HSE06 hybrid DFT run on ScAsO4 (Cmcm), (112) surface, ending in O over O, from the bulk band edges finished: ionisation energy = 8.6 eV
r2SCAN+rVV10 run on Cu(IO3)2 (P21/m), (100) surface, ending in O over I and 4 O, from the bulk band edges finished: ionisation energy = 6.9 eV
r2SCAN+rVV10 run on Mg4Te3S (Pmn21, no. 31), (0 1 0) facet, Mg-terminated, with Te beneath, from the bulk band edges finished: ionisation energy = 6.1 eV
r2SCAN meta-GGA run on β-OsP4, (2 2 -1) facet, terminated by 2 P, with Os3P8 beneath, from the bulk band edges finished: ionisation energy = 5.4 eV
r2SCAN+rVV10 run on beta-K2SO4-type Cs2ZnCl4, (0 0 1) facet, Cs-terminated, with 2 Cl beneath, from the bulk band edges finished: ionisation energy = 6.5 eV
r2SCAN meta-GGA run on Ag2W2O7 (P-1, no. 2), (0 1 0) facet, terminated by half a layer of O, with O beneath, from the bulk band edges finished: ionisation energy = 7.5 eV
r2SCAN+rVV10 run on stannite Ag2CdGeSe4, (0 0 1) facet, terminated by half a layer of Ag, with 2 Se beneath, from the bulk band edges finished: ionisation energy = 5.1 eV
r2SCAN meta-GGA run on SrCu2GeS4 (P3221), (10-10) surface, ending in S over S and Sr, from the bulk band edges finished: ionisation energy = 4.9 eV
HSE06 hybrid DFT run on NaBS2 (R-3c, no. 167), (10-11) facet, S-terminated, with BS beneath, from the bulk band edges finished: ionisation energy = 6.5 eV
r2SCAN meta-GGA run on CdBeS2 (Pmc21, no. 26), (0 1 0) facet, Cd-terminated, with S beneath, from the bulk band edges finished: ionisation energy = 6.0 eV
HSE06 hybrid DFT run on SrZnPdF6 (P312, no. 149), (10-11) facet, F-terminated, with F and Pd beneath, from the bulk band edges finished: ionisation energy = 7.8 eV
r2SCAN meta-GGA run on Bi2(SO4)3 (C2/c, no. 15), (0 0 1) facet, Bi-terminated, with O beneath, from the bulk band edges finished: ionisation energy = 7.4 eV
r2SCAN meta-GGA run on TlMnAs3S6 (P31c, no. 159), (11-20) facet, S-terminated, with As, S, S (out of AsS), As and TlMnS beneath, from the bulk band edges finished: ionisation energy = 5.7 eV
HSE06 hybrid DFT run on Ag2SiS3 (P21/c, no. 14), (1 0 0) facet, Ag-terminated, with S beneath, from the bulk band edges finished: ionisation energy = 6.1 eV
r2SCAN+rVV10 run on In2SnTe (I-42d, no. 122), (0 0 1) facet, terminated by half a layer of In, with SnTe beneath, from the bulk band edges finished: ionisation energy = 4.5 eV
HSE06 hybrid DFT run on CaLa2O4 (Pnma), (001) surface, ending in O over O and Ca, from the bulk band edges finished: ionisation energy = 6.0 eV
r2SCAN meta-GGA run on Zn(N3)2 (C2, no. 5), (2 0 -1) facet, terminated by half a layer of N, with N beneath, from the bulk band edges finished: ionisation energy = 6.9 eV
HSE06 hybrid DFT run on Ca2Mn3O8 (C2/m), (31-1) surface, ending in 2 O over Mn, from the bulk band edges finished: ionisation energy = 7.3 eV
HSE06 hybrid DFT run on LaSiP3 (P21/c, no. 14), (0 0 1) facet, P-terminated, with Si beneath, from the bulk band edges finished: ionisation energy = 5.3 eV
HSE06 hybrid DFT run on SrCa3Sn2 (Pmc21, no. 26), (0 1 1) facet, CaSn-terminated, with Sr beneath, from the bulk band edges finished: ionisation energy = 3.2 eV
HSE06 hybrid DFT run on 15R-ZnS (R3m, no. 160), (01-12) facet, terminated by half a layer of Zn, with S, Zn and S beneath, from the bulk band edges finished: ionisation energy = 6.8 eV; vs lab value: ZnS (phase not stated): ionisation energy 7.5 eV
r2SCAN+U run on GaV2O5 (C2/c, no. 15), (0 0 1) facet, terminated by half a layer of V, with O beneath, from the bulk band edges finished: ionisation energy = 4.9 eV
r2SCAN+rVV10 run on In2SbP (I-42d, no. 122), (1 1 0) facet, In-terminated, with SbP beneath, from the bulk band edges finished: ionisation energy = 5.0 eV
r2SCAN meta-GGA run on Zn4P6N12S (I-43m, no. 217), (2 1 1) facet, terminated by half a layer of N, with N and 3 Zn beneath, from the bulk band edges finished: ionisation energy = 7.2 eV
HSE06 hybrid DFT run on orthorhombic AgF2, (0 1 0) facet, F-terminated, with Ag beneath, from the bulk band edges finished: ionisation energy = 9.1 eV
r2SCAN meta-GGA run on β-CaB4O7, (1 0 0) facet, B-terminated, with 2 O beneath, from the bulk band edges finished: ionisation energy = 8.2 eV
r2SCAN+rVV10 run on C15H16AgN3O3S (P-1), (010) surface, ending in H (out of 3 H) over H, half a plane of C, C, 2 H, H, C, 2 H (out of 3 H) and C, from the bulk band edges finished: ionisation energy = 4.4 eV
HSE06 hybrid DFT run on Ba2InO3F (P4/nmm, no. 129), (1 0 2) facet, O-terminated, with In (out of InO), half a layer of Ba, O, O (out of InO) and F beneath, from the bulk band edges finished: ionisation energy = 4.2 eV
r2SCAN meta-GGA run on Ru2CrGe (Fm-3m), (100) surface, ending in CrGe over 2 Ru, from the bulk band edges finished: ionisation energy = 3.1 eV
r2SCAN meta-GGA run on Ca4RuO6 (R-3c, no. 167), (01-12) facet, terminated by half a layer of Ca, with O beneath, from the bulk band edges (remark: The ionisation energy lies outside the usual range, so it may be wrong) finished: ionisation energy = 1.4 eV
r2SCAN meta-GGA run on luzonite-type InGa3P4, (1 1 0) facet, P-terminated, with 2 Ga beneath, from the bulk band edges finished: ionisation energy = 5.5 eV
r2SCAN meta-GGA run on K2NiF4-type Ca2GeO4, (1 1 0) facet, terminated by half a layer of O, with Ca2GeO2 beneath, from the bulk band edges finished: ionisation energy = 6.5 eV